DFT results

compound  space group  system  method  remark  result
orthorhombic Co1 Ga3 Ge1 Y1  Cmcm, orthorhombic  (112) face, NSP calculation  DFT (r2SCAN)  -  workfunction 4.14 eV
monoclinic Ba8 In8 O19  Cm, monoclinic  -  hybrid DFT (HSE06)  without LO-TO splitting  highest optical phonon frequency at Γ 651 cm-1
KNb3O8  Pmmn  -  hybrid DFT (HSE06)  -  formation energy -2.72 eV/atom
rhombohedral Bi1 Na1 Se2  R-3m, rhombohedral  -  r²SCAN+rVV10  -  K_0 41 GPa
trigonal CaI2 (calcium iodide)  P-3m1, trigonal  -  phonons at Γ and the response to a field (r²SCAN+rVV10)  -  relative permittivity ε_r (static, AMSET input) 5.6; effective polar phonon energy 27 meV
tetragonal Cr1 N5 Ti4  I4/m, tetragonal  -  DFT (r2SCAN)  -  mean atomic volume 9.4 Å3/atom
monoclinic Br4 Ca1  C2/m, monoclinic  (10-1) face  DFT (r2SCAN)  -  surface energy 0.11 J/m²
orthorhombic Be2 N3 P1  Cmc21, orthorhombic  -  DFT (r2SCAN)  -  mean atomic volume 7.8 Å3/atom
tetragonal Ge1 Na2 Se4 Sr1  I-42m, tetragonal  -  hybrid DFT (HSE06)  -  theoretical bandgap 2.65 eV
NdBi3S6  P21/m  (10-1) surface  r²SCAN+rVV10  4f levels left out  E_vac − E_VBM 4.66 eV
tetragonal O1 Te1 Zr1  P4/nmm, tetragonal  -  r²SCAN+rVV10  -  lattice contribution to the c-axis thermal conductivity at 300 K from Boltzmann transport theory at the r2SCAN level 2.09 W/m·K; thermal-conductivity-weighted median phonon mean free path at 300 K from r2SCAN BTE calculations 56.8 nm; four-phonon contribution to the total scattering rate of heat-carrying phonons at 300 K (BTE, r2SCAN) 4.0 %
Gd3SbO7  Cmcm  -  DFT (r2SCAN)  without scattering by spins  lattice thermal conductivity along the a axis at 300 K from the Boltzmann transport equation with r2SCAN 1.70 W/m·K; r2SCAN lattice thermal conductivity κ_L in the b direction at 300 K from the phonon Boltzmann equation 1.54 W/m·K; lattice contribution to the c-axis thermal conductivity at 300 K from Boltzmann transport theory at the r2SCAN level 2.26 W/m·K; isotopically pure average lattice thermal conductivity at 300 K (r2SCAN, BTE) 1.84 W/m·K; lattice contribution to the thermal conductivity at 300 K, maximized over direction (Boltzmann equation, r2SCAN functional) 2.26 W/m·K